DFT results

With PBEsol, we obtain for neutral antisite zinc on the magnesium sublattice (Zn<sub>Mg</sub>) in MgZn<sub>2</sub>O<sub>3</sub> (space group Imm2) (under +1% of biaxial strain in the (100) plane ({110} on the underlying cubic axes), 30-atom cell) an average nearest-neighbor outward relaxation at the defect site of 0.008 Å and a maximum host-atom displacement Δr<sub>max</sub> of 0.015 Å. Calculations on a neutral lanthanum vacancy (V<sub>La</sub>) (site 1 of 3) in La<sub>4</sub>Se<sub>3</sub>O<sub>4</sub> (space group Amm2) (33-atom cell) with PBEsol yield an average nearest-neighbor outward relaxation at the defect site of 0.309 Å and a maximum host-atom displacement Δr<sub>max</sub> of 0.680 Å. Calculations on a neutral zirconium vacancy (V<sub>Zr</sub>) in ZrPtSSe<sub>3</sub> (space group P3m1) (24-atom cell) with rev-vdW-DF2 yield an average nearest-neighbor outward relaxation at the defect site of -0.028 Å and a maximum host-atom displacement Δr<sub>max</sub> of 0.076 Å. With PBEsol, we obtain for a neutral Mo-on-Se antisite (4-fold site) in Mo4GaSe8 (space group F-43m) (26-atom cell) an average nearest-neighbor outward relaxation at the defect site of -0.101 Å and a maximum host-atom displacement Δr<sub>max</sub> of 0.355 Å. With PBEsol, we obtain for a neutral palladium vacancy (V<sub>Pd</sub>) in PdAgCu<sub>2</sub> (space group P4/mmm) (32-atom cell) an average nearest-neighbor outward relaxation at the defect site of -0.042 Å and a maximum host-atom displacement Δr<sub>max</sub> of 0.046 Å. With PBE, we obtain for neutral antisite phosphorus on the gallium sublattice (P<sub>Ga</sub>) (next to 1 P and 3 Sb) in Ga<sub>3</sub>PAsSb (space group P3m1) (24-atom cell) an average nearest-neighbor outward relaxation at the defect site of 0.031 Å and a maximum host-atom displacement Δr<sub>max</sub> of 0.050 Å. With r2SCAN, we obtain for a neutral single vacancy (V<sub>Si</sub>) in BC8 Si (32-atom cell) an average nearest-neighbor outward relaxation at the defect site of -0.376 Å and a maximum host-atom displacement Δr<sub>max</sub> of 1.121 Å. Calculations on a neutral C vacancy (next to 3 Nb and 2 Ta) in TaNbC2 (space group P-6m2) (32-atom cell) with PBEsol yield an average nearest-neighbor outward relaxation at the defect site of 0.019 Å and a maximum host-atom displacement Δr<sub>max</sub> of 0.116 Å. Calculations on a neutral B vacancy (site 1 of 3) in hP12-WB2 (space group P63/mmc) (48-atom cell) with r2SCAN yield an average nearest-neighbor outward relaxation at the defect site of 0.006 Å and a maximum host-atom displacement Δr<sub>max</sub> of 0.067 Å. Calculations on a neutral indium vacancy (V<sub>In</sub>) (next to 3 As and 1 P) in In<sub>3</sub>P<sub>2</sub>As (space group P3m1) (24-atom cell) with PBE yield an average nearest-neighbor outward relaxation at the defect site of -0.276 Å and a maximum host-atom displacement Δr<sub>max</sub> of 0.297 Å. With PBE, we obtain for neutral antisite aluminum on the ruthenium sublattice (Al<sub>Ru</sub>) in RuNiAl<sub>2</sub> (space group P4/mmm) (32-atom cell) an average nearest-neighbor outward relaxation at the defect site of 0.033 Å and a maximum host-atom displacement Δr<sub>max</sub> of 0.109 Å. With PBE, we obtain for a neutral aluminum vacancy (V<sub>Al</sub>) in cubic AlSb (32-atom cell) an average nearest-neighbor outward relaxation at the defect site of -0.203 Å and a maximum host-atom displacement Δr<sub>max</sub> of 0.203 Å. Calculations on a neutral oxygen vacancy (V<sub>O</sub>) (next to 2 Al) in Pb<sub>2</sub>AlTaO<sub>6</sub> (space group P4/mmm) (30-atom cell) with PBE yield an average nearest-neighbor outward relaxation at the defect site of 0.244 Å and a maximum host-atom displacement Δr<sub>max</sub> of 0.250 Å. Calculations on a neutral rhenium vacancy (V<sub>Re</sub>) in WReO<sub>6</sub> (space group P4/mmm) (32-atom cell) with PBE yield an average nearest-neighbor outward relaxation at the defect site of 0.060 Å and a maximum host-atom displacement Δr<sub>max</sub> of 0.224 Å. Calculations on neutral antisite lithium on the sodium sublattice (Li<sub>Na</sub>) in NaLiNb<sub>2</sub>O<sub>6</sub> (space group R3) (40-atom cell) with PBE yield an average nearest-neighbor outward relaxation at the defect site of -0.080 Å and a maximum host-atom displacement Δr<sub>max</sub> of 0.125 Å. Calculations on a neutral selenium vacancy (V<sub>Se</sub>) (next to 3 Tl) in TlGaSSe (space group P3m1) (32-atom cell) with PBE+D3(BJ) yield an average nearest-neighbor outward relaxation at the defect site of -0.143 Å and a maximum host-atom displacement Δr<sub>max</sub> of 1.008 Å. Calculations on a neutral nitrogen vacancy (V<sub>N</sub>) (next to 2 Nb, 3 W and 1 Zr) in ZrNbW<sub>2</sub>N<sub>4</sub> (space group Pmm2) (32-atom cell) with PBEsol yield an average nearest-neighbor outward relaxation at the defect site of -0.042 Å and a maximum host-atom displacement Δr<sub>max</sub> of 0.080 Å. With PBEsol, we obtain for a neutral germanium vacancy (V<sub>Ge</sub>) (site 1 of 2) in ordered Ge<sub>1.5</sub>Si<sub>1.5</sub>N<sub>4</sub> (space group C2) (28-atom cell) an average nearest-neighbor outward relaxation at the defect site of -0.001 Å and a maximum host-atom displacement Δr<sub>max</sub> of 0.093 Å. With PBEsol, we obtain for a neutral In-on-Ga antisite in InGaS2 (space group Pmn21) (32-atom cell) an average nearest-neighbor outward relaxation at the defect site of 0.139 Å and a maximum host-atom displacement Δr<sub>max</sub> of 0.189 Å. With PBE+D3(BJ), we obtain for a neutral selenium vacancy (V<sub>Se</sub>) (site 7 of 7) in W<sub>3</sub>MoSSe<sub>7</sub> (space group P3m1) (36-atom cell) an average nearest-neighbor outward relaxation at the defect site of -0.077 Å and a maximum host-atom displacement Δr<sub>max</sub> of 0.087 Å. With PBEsol, we obtain for a neutral carbon vacancy (V<sub>C</sub>) in Nb<sub>2</sub>CO (space group R-3m) (28-atom cell) an average nearest-neighbor outward relaxation at the defect site of -0.107 Å and a maximum host-atom displacement Δr<sub>max</sub> of 0.150 Å. Calculations on a neutral carbon vacancy (V<sub>C</sub>) (site 2 of 2) in ordered Si<sub>2.5</sub>Ge<sub>0.5</sub>C<sub>2</sub> (space group Cm) (30-atom cell) with r2SCAN yield an average nearest-neighbor outward relaxation at the defect site of -0.054 Å and a maximum host-atom displacement Δr<sub>max</sub> of 0.478 Å. With PBEsol, we obtain for a neutral magnesium vacancy (V<sub>Mg</sub>) in Mg<sub>2</sub>CdZnO<sub>4</sub> (space group P4/mmm) (32-atom cell) an average nearest-neighbor outward relaxation at the defect site of 0.174 Å and a maximum host-atom displacement Δr<sub>max</sub> of 0.180 Å. With PBE, we obtain for a neutral fluorine vacancy (V<sub>F</sub>) (site 3 of 4) in Na<sub>5</sub>AgF<sub>6</sub> (space group P2/m) (24-atom cell) an average nearest-neighbor outward relaxation at the defect site of 0.173 Å and a maximum host-atom displacement Δr<sub>max</sub> of 0.229 Å.